According to GFN1-xTB (tight binding), a neutral vacancy on the Se sublattice (next to 3 Mo) in orthorhombic Mo3ReS4Se4 (Pmm2) (supercell of 24 atoms) (remark: doubtful: it relaxed to a cell whose proportions differ from the given one's by over 8%) has a density of states within about 0.4 eV of the Fermi level of 0.399 states/eV per atom.

At the LDA level, TaP (P21/m) shows a density of states within about 0.4 eV of the Fermi level of 0.452 states/eV per atom.

At the r2SCAN+SOC level, a neutral vacancy on the C sublattice in rhombohedral CPdTa2 (R-3m) (supercell of 28 atoms) shows a density of states within about 0.4 eV of the Fermi level of 0.548 states/eV per atom.

According to SOGGA11, Ge on the Sb site (site 3 of 3) in rhombohedral ordered In0.2Ga0.8As0.4Sb0.6 (R3m) (1 in every 9 substituted) has a density of states within about 0.4 eV of the Fermi level of 0.145 states/eV per atom.

According to HSE06, neutral B in an interstitial position in monoclinic Ga5Mg (C2/m) (supercell of 36 atoms) has a density of states within about 0.4 eV of the Fermi level of 0.318 states/eV per atom.

According to HSE06, Si on the C site (site 3 of 3) in trigonal C6Nb5Ta (P-3m1) (1 in every 24 substituted) has a density of states within about 0.4 eV of the Fermi level of 0.284 states/eV per atom.

At the PBEsol level, a neutral vacancy on the Ag sublattice (16-fold site) in cubic Ag5Ca (F-43m) (supercell of 24 atoms) (remark: doubtful: a label or description may not fit the structure that was computed) shows a density of states within about 0.4 eV of the Fermi level of 0.366 states/eV per atom.

According to PBEsol, Cd on the Sn site (next to 2 Ag, 1 Au and 3 Pd) in monoclinic AgAu2Pd3Sn6 (C2/m) (1 in every 18 substituted) has a density of states within about 0.4 eV of the Fermi level of 0.372 states/eV per atom.

At the rev-vdW-DF2 level, tetragonal Ba2Nb5O9 (P4/mmm) shows a density of states within about 0.4 eV of the Fermi level of 0.209 states/eV per atom.

According to optB88-vdW, tetragonal AuBa2Pd3Sn4 (P-4m2) has a density of states within about 0.4 eV of the Fermi level of 0.536 states/eV per atom.

According to PBEsol, Bi on the Ge site (site 1 of 2) in trigonal GePt2 (P31m) (1 in every 18 substituted) has a density of states within about 0.4 eV of the Fermi level of 0.206 states/eV per atom.

At the LDA level, Pt on the Pd site in trigonal Pd2Sn3Y3 (P31m) (1 in every 6 substituted) shows a density of states within about 0.4 eV of the Fermi level of 0.509 states/eV per atom.